First-principles data

niobium vanadium oxide Nb$_3$VO$_{10}$ in Pm, no. 6 | DFT (PBEsol) (remark: doubtful: it includes the strain energy of another functional's geometry) | energy of mixing from V2O5 and Nb2O5 in the Pmmn structure 13.21 meV/atom